Simulation summary

crystal  symmetry  theory  result
Ge2LaMgPt  No. 119  r2SCAN  total DOS at the Fermi energy calculated with SOC 0.26 per eV per atom
Cl8MnPbSr2  No. 10  r2SCAN+U+rVV10 shifted to the HSE06 gap  n(589 nm) at 41° from the a axis 1.78; principal index of refraction at λ = 589 nm with vibration direction 41° from c 1.82; refractive index along the b axis at 589 nm 1.86
Rb4GeO4  P21/c  r2SCAN  average atomic basin volume of rubidium from Bader analysis 26.2 Å^3; average atomic basin volume of germanium from Bader analysis 8.4 Å^3; average atomic basin volume of oxygen from Bader analysis 18.5 Å^3
H4NiSr  No. 63  HSE06  calculated VBM–CBM gap 1.3 eV
NbCr4Al  F-43m  r2SCAN  reflectance trough wavelength 410 nm; reflectivity at the dip wavelength 55 %
AlB2Co2  No. 65  r2SCAN  electron occupation of the 3d subshell per cobalt atom 7.9; occupied Co 3d band center relative to the Fermi level -2.54 eV; electron occupation of the 3p subshell per aluminum atom 2.2; occupied Al 3p band center relative to the Fermi level -5.03 eV; electron occupation of the 2p subshell per boron atom 2.7; occupied B 2p band center relative to the Fermi level -6.23 eV
TlYbInTe3  Cmcm  r2SCAN+rVV10  average partial charge on thallium by Bader partitioning 0.50 e; average partial charge on ytterbium by Bader partitioning 1.48 e; average partial charge on indium by Bader partitioning 0.67 e; average partial charge on tellurium by Bader partitioning -0.88 e
AlB4V  No. 191  r2SCAN  resistivity × MFP, worst axis 26.8 ×10⁻¹⁶ Ω m²
InSc2Y  No. 123  r2SCAN  volume per atom 25 Å³ per atom
HgK2Se4Zn2  No. 12  r2SCAN+rVV10  average atomic basin volume of potassium from Bader analysis 21.7 Å^3; average atomic basin volume of mercury from Bader analysis 22.9 Å^3; average atomic basin volume of zinc from Bader analysis 14.1 Å^3; average atomic basin volume of selenium from Bader analysis 34.5 Å^3
BiInK2O4  No. 10  r2SCAN  nearest-neighbour bond length d(In–O) 2.23 Å; nearest-neighbour bond length d(Bi–O) 2.39 Å; nearest-neighbour bond length d(K–O) 2.69 Å
CuLa3Se6  No. 11  r2SCAN+rVV10  volume per atom 26 Å³ per atom
AgNiSe3  C2/m  HSE06  calculated minimum direct band gap 0.20 eV
FeIr2Pt  I-4m2  r2SCAN  ΔHf -0.1 eV per atom
Ba2MgAu4Ge3  P-4m2  r2SCAN  resistivity × MFP, worst axis 29.5 ×10⁻¹⁶ Ω m²
Cl6Cs2LiTi  No. 71  r2SCAN+U+rVV10  distance to the convex hull 0.0 meV per atom; calculated density 3.43 g/cm3